Simulation summary

Formula, Symmetry, Case, Method, Remark, Specific surface energy [J m-2]
BiSbTe3 (201), C2/m, -, r2SCAN+rVV10, -, 0.24
Dy2WO6 (221), C2/c, -, r²SCAN, -, 0.94
Li7Cu3AlGe4, P-43m, (110) surface, r2SCAN+rVV10, -, 1.12
LiAl(CN2)2, I-42d, (312) surface, r²SCAN, -, 0.73
SrOs3RhB4 (1-10), P-1, -, r²SCAN, -, 1.78
Bi2OI4, P-1, (1-10) surface, r2SCAN+rVV10, -, 0.16
Mg4HgCd2ZnSb16, P1, (2-10) surface, r2SCAN+rVV10, perhaps lowered by a distortion, 0.52
FeAlN2, Pna21, (110) surface, r²SCAN, -, 2.04
stannite-type Cu2ZnSiTe4 (102), -, -, r²SCAN, -, 0.40
Ho4SnTe3 (100), I4/mmm, -, r2SCAN+rVV10, -, 0.68
Cs2PbGe (112), I-4c2, -, r²SCAN, may be polar, 0.21
RbKBi2O6 (100), Fm-3m, -, r²SCAN, -, 0.71